ordered AlP$_{0.4}$As$_{0.4}$Sb$_{0.2}$ (Imm2, No. 44), neutral P vacancy (site 2 of 2), 30-site supercell, all Δμ = 0 relative to the elemental phases
functional: PBEsol
remark: doubtful
defect formation energy: 4.11 eV

KSb2 (Fd-3m), neutral O interstitial, 24-atom cell, K-rich
functional: LDA
remark: doubtful: it includes the strain energy of another functional's geometry
defect formation energy: -1.66 eV